- V2WSi2 (space group P4/mbm), (100) surface, 16.1 Å film: hybrid DFT (HSE06) work function φ 4.70 eV
- TaPdZn2 (space group P4/mmm), (110) surface, 10.1 Å film: HSE12 (remark: doubtful: it includes the strain energy of another functional's geometry) surface energy σ 1.87 J/m²
- orthorhombic CaIn$_{2}$Ni (space group Cmcm): HSEsol density of electronic states g(E) within roughly 0.2 eV on either side of the Fermi level 0.359 states/eV per atom
- CrZn6 (space group I4/mmm), In substituting for Zn (site 1 of 2), 1 in 24: HSEsol density of electronic states g(E) within roughly 0.4 eV on either side of the Fermi level 0.258 states/eV per atom, total spin moment m$_{s}$ of the cell 0.093 μ_B, largest single-site spin moment (m$_{max}$) 3.328 μ_B
- Al2CeGe2(11-20) (space group P-3m1), 6.4 Å thick: optB86b-vdW+SOC magnetic moment 0.19 μ_B/atom
- YRuO3 (space group Pnma): DFT (PBEsol) atomic volume 11.2 Å³ per atom
- orthorhombic GaS (gallium(II) sulfide) (space group Pnnm), (001) surface plane, 10.9 Å film: DFT (PBEsol) E$_{vac}$ − E$_{CBM}$ 4.08 eV
- tetragonal Rh$_{4}$SbZn$_{3}$ (space group I4/mmm), Si-for-Sb substitution (SiSb), 1 in 4: DFT (r2SCAN) cell length a 4.289 Å, c lattice constant 12.03 Å, ⟨d$_{NN}$⟩ (dopant site, 8-fold coordination) 2.535 Å, lattice volume change on a per-atom basis -1.979 %
- trigonal Cu$_{2}$PtC$_{6}$N$_{8}$H$_{6}$ (space group P$\bar{3}$m1): TASK computed largest E$_{g}$ near the Fermi energy 2.394 eV, computed ε(lowest unoccupied) − ε(highest occupied) 2.394 eV
- rhombohedral MgSe$_{3}$TeZn$_{3}$ (space group R3m): hybrid DFT (HSE06) atomic volume 25.5 Å³ per atom
- rhombohedral ScSe$_{2}$Y (space group R$\bar{3}$m), Cl-for-Se substitution (ClSe), 1 in 14: hybrid DFT (HSE06) density of electronic states g(E) within roughly 0.4 eV on either side of the Fermi level 0.456 states/eV per atom
- HP2-silicon disulfide, Li-for-Si substitution (LiSi) (site 2 of 3), 1 in 12: HISS computed ε(lowest unoccupied) − ε(highest occupied) 2.071 eV, total spin moment m$_{s}$ of the cell 1 μ_B, largest single-site spin moment (m$_{max}$) 0.326 μ_B
- K2NaAg3C6N6 (space group P-31m), neutral Ag vacancy, 36-atom cell: DFT (r2SCAN) total spin moment m$_{s}$ of the cell 1 μ_B, largest single-site spin moment (m$_{max}$) 0.194 μ_B
- IrMoTi3(001) (space group Cmcm), 6.6 Å thick: hybrid DFT (HSE06) (remark: doubtful: it includes the strain energy of another functional's geometry) surface energy σ 2.49 J/m²
- orthorhombic MoTa$_{3}$ (space group Pmma), (100) surface plane, 4.6 Å film: vdW-DF-cx density of electronic states g(E) within roughly 0.2 eV on either side of the Fermi level 1.281 states/eV per atom
- monoclinic GeSb$_{4}$SnTe$_{8}$ (space group Pm), neutral Sb-site vacancy (VSb) (site 2 of 4), 28-atom cell: r²SCAN+rVV10 average outward displacement of the defect's nearest neighbors -0.053 Å, maximum host-atom displacement Δr$_{max}$ 0.424 Å